DFT results

| formula | space group | system | method | remark | result | experimental value |
|---|---|---|---|---|---|---|
| (100)-oriented orthorhombic InGaAlSb3 surface | Imm2 | film 11.1 angstroms in thickness | PBEsol | - | ionization energy 4.59 eV | - |
| (010)-oriented orthorhombic diniobium pentoxide surface | Pmmn | film 19.3 angstroms in thickness | PBE | - | electron affinity 4.60 eV | Nb2O5 (phase not stated): electron affinity = 4.25 eV |
| InAl5As6 | P-3m1 | Pb substituting for Al (site 2 of 3), 5% Pb | r2SCAN | - | lattice constant a 3.811 Å; lattice constant c 18.48 Å; mean distance from the doped site to its 8 nearest neighbours 2.907 Å; change in volume per atom 2.270 % | - |
| 1T-titanium(IV) selenide | - | free-standing 2D crystal, 4L | PBE+D2 | - | density of states within about 0.2 eV of the Fermi level 0.283 states/eV per atom | - |
| monoclinic ordered Mg0.5Zn0.5I2 | P2/m | - | r²SCAN+D3(BJ) | - | volume 33.1 Å³/atom | - |
| hafnium(IV) oxide | - | (100)-oriented film, thickness of about 8 Å, with substitution of the outermost O by Se | PBE | - | ionization energy 5.65 eV | - |
| triclinic GaAl5P6 | P1 | neutral V_P defect (site 3 of 6), pure-element reservoirs, 48-atom supercell | SevenNet-l3i5 (machine-learned potential) | - | formation energy 4.02 eV | - |
| SnGeSe2 | Pmc21 | sheet, 3 layers | LDA | doubtful | electron affinity 3.65 eV | - |